Simulation summary

RPBE-D3//r²SCAN+rVV10 predicts that BF3 adsorbed on Si(111) with monolayer CH3 termination of the top Si atoms (intact molecule, surface coverage 0.87 nm^-2) (remark: not checked against measurements; at best metastable, as a reacted form is lower in r2SCAN+rVV10) has an adsorption energy E_ads (negative = exothermic) of -0.16 eV. r2SCAN gives an O atom (bonded to 1 In and 3 Zn at 1.95 to 2.16 Å) in In-Ga-Zn oxide (amorphous, 1:1:2 metal atomic ratio) (defect-free quenched configuration #6) (remark: such values missed their lab check; a learned potential made the glass) a ¹⁷O NMR quadrupolar coupling parameter C_Q of -2.40 MHz and a η_Q of 0.48. ωB97M-V//ωB97X-D3(BJ) predicts that gaseous PtH (name: platinum monohydride) (remark: not checked against measurements; spin-contaminated) has a vertical ionization potential of 9.24 eV. r²SCAN ΔSCF on r²SCAN+rVV10 geometries gives a C atom (bonded to 3 H and C; C-C 1.52 Å) of intact adsorbed ZnEt2 on clean (110) surface of molybdenum (surface concentration Γ = 0.89 nm⁻²) (remark: its lab check passed, but had no case like this; at best metastable, as a reacted form is lower) a C 1s BE (vs. E_F, one-point calibration to experiment) of 284.50 eV. r²SCAN+rVV10 gives Hf(NMe2)4 adsorbed on β-Si3N4(0001) with 6.0 NH2 and 6.0 NH per nm² (intact molecule, surface coverage 0.67 nm^-2) a total Bader charge summed over the adsorbate atoms, net of nuclear charge of 0.02 e and a change in vacuum level on adsorption of -0.05 eV. PBE0-D3(BJ) on r²SCAN+rVV10 geometries gives the reaction Si-O + H2O → Si-OH + H-O of one molecule with one Si-O bond in organosilicate glass (SiCOH) with CH3/Si = 1/3 (Si30C10O55H30 model) (for one 1.62 Å Si–O bond chosen for its low-energy transition state, attacked Si coordinated by 4 O, leaving O by 2 Si, Si–O–Si angle 122°) (remark: the glass is a bond-switching model) a calculated supercell bandgap at the Γ point prior to insertion of the molecule of 8.08 eV, a calculated zone-centre energy gap of the cell before the neighbouring molecule reacts of 7.96 eV, a calculated E_LUMO − E_HOMO at Γ for the TS cell of 8.01 eV and a calculated zone-centre energy gap of the cell at the product geometry of 8.06 eV. LAK on r²SCAN geometries predicts that an O vacancy (charge +1; the missing O was bonded to 1 Ga and 3 Zn; nearest metals Ga at 1.7 Å, Zn at 1.9 Å, Zn at 2.2 Å, Zn at 2.7 Å and Zn at 3.3 Å) in amorphous gallium-zinc oxide (1:5 Ga:Zn) (remark: not checked against measurements; a learned potential made the glass; the structure isn't a minimum in HSE06; this form is never the stable one in HSE06) has a standard deviation of the full EPR spectrum due to In, Ga and H hyperfine splittings of 18.0 mT, an rms EPR linewidth ΔB_rms (whole pattern, In, Ga and H hyperfine structure, top-contributing nucleus left out) of 0.2 mT and a participation ratio (PR) of the spin density as a fraction of a roughly 150-atom cell of 0.074. LAK on r²SCAN geometries gives a Ga atom (neighbours O at 1.86, 1.87, 1.88 and 1.93 Å; nearest metal Ga at 2.89 Å; 2.59 Å from the defect) at an O vacancy (charge +2; the missing O was bonded to 1 In and 2 Ga; nearest metals Ga at 2.0 Å, In at 2.4 Å, Ga at 2.6 Å, Zn at 2.6 Å and In at 3.2 Å) in In-Ga-Zn oxide (amorphous, 1:2:1 metal atomic ratio) (remark: such values missed their lab check; a learned potential made the glass; includes a lasting rearrangement of the glass) a nuclear quadrupole coupling constant C_Q of ⁷¹Ga of 29.1 MHz and a η_Q of 0.74. ωB97X-D3(BJ) gives the gas-phase formation of Al(NH2NH)(CH3)2 and H2 from AlH(CH3)2 and N2H4 by protonolysis an entropy change from separated reactants to the transition state on the singlet potential energy surface at 298 K and 1 bar of -162.6 J/(mol K) and a ZPE contribution to ΔH‡ relative to the separated reactants on the singlet surface of -3.8 kJ/mol. HISS gives substitutional F on the O site in amorphous In-Zn-O (In:Zn = 1:2) (site-averaged) (remark: a learned potential made the glass; not checked against measurements; the sites that gave a value needn't be typical) a ΔE_rxn of O vacancy filling (½F2 reference, charge 0 → +1, E_F = E_C, negative when favored) of -4.47 eV. PBEsol ΔSCF on r²SCAN+rVV10 geometries predicts that an F atom (bonded to C; one of 5 alike) of intact adsorbed hexafluoroacetylacetone (enol) on clean m-HfO2(-111) (surface concentration Γ = 0.76 nm⁻²) (remark: its lab check passed, but had no case like this; at best metastable, as a reacted form is lower) has a BE(F 1s) relative to E_vac of the surface prior to adsorption (single-line experimental calibration) of 693.36 eV. r²SCAN+rVV10 gives 2H-phase MoSe2 (P63/mmc) with 6.25% substitution of P for Se (dopant density 2.0×10²¹ cm⁻³) (bulk layered crystal, periodic array of neutral dopants, at the undoped r2SCAN+rVV10 lattice, site symmetry 3m) (remark: not checked against measurements) an average bond length around P of 2.396 Å, an off-centre displacement of phosphorus of 0.10 Å and an avg. NN bond length of the replaced host atom (undoped) of 2.530 Å.